Hf2NbSe3Te3 [P3m1], +2% biaxial strain in the (0001) plane by rev-vdW-DF2 → volume 26.8 Å³ per atom
NbGe2 [I4/mmm], -0.75% isotropic strain within the (001) plane by HSE06 → volume 15.9 Å³ per atom
Ti6SiGe5 [C2] by r2SCAN → density of states within about 0.4 eV of the Fermi level 0.489 states/eV per atom
HfZr4Se5Te5 [P3m1] by vdW-DF3-opt1 → calculated band gap 0.00 eV
SiCl3 [R-3], -0.8% isotropic strain within the (0001) plane by HSE12 → calculated band gap 6.78 eV
alpha-N [Pa-3], +2.25% [001]/[110] shear strain by HSE06+D3(BJ) (remark: doubtful) → hole mass (harmonic mean over directions) 8.401 m_e
Mg4ZnCdO6 [C2], +2% uniaxial strain along [010] by HSE06 → longest distance from Cd to its first shell of neighbours 2.281 Å, mean transverse strain -0.478 %
La2NiGa10 [I4/mmm] by WC → calculated band gap 0.00 eV
TiMoAs2 [Pmc21], +2% uniaxial strain along [001] by r2SCAN → density of states within about 0.2 eV of the Fermi level 0.425 states/eV per atom, energy relative to the unstrained cell 3.029 meV/atom, uniaxial stress, positive in tension 2.877 GPa
PdNi5 [P-62m] by PET-OMat-S (machine-learned potential) → lowest optical phonon at the zone centre (negative if imaginary) 120.2 cm⁻¹
MgZnSnAl2 [I4mm] by PET-OMAD-S (machine-learned potential) → elastic constant C44 4.80 GPa, Poisson's ratio (Hill average) 0.417, longitudinal speed of sound in a polycrystal 3.976 km/s, transverse speed of sound in a polycrystal 1.497 km/s, elastic Debye temperature 185.5 K
PbTiAs2O8 [C2/m], +1.5% isotropic strain within the (010) plane by HSE06 → longest distance from O to its first shell of neighbours 1.884 Å, strain normal to the (010) plane -0.749 %
Pt5NiAu4 [P4/mmm] by TASK → magnetic moment 0.19 μB per atom
Ag2CdPbS3Te [Cm] by r2SCAN → formation energy -0.30 eV per atom
wolframite-type NiMoO4, (001) plane strained biaxially by -3%, remaining dimensions unchanged by SevenNet-l3i5 (machine-learned potential) → energy relative to the unstrained cell 17.36 meV/atom, mean in-plane stress, positive in tension -9.118 GPa
CaCo3CuB [P6/mmm], -1.5% isotropic strain within the (0001) plane by PBEsol+DMFT → largest lasting moment of a d shell in the paramagnet 0.496 μB, largest instantaneous moment of a d shell 1.455 μB, mass enhancement of the quasiparticles 1.921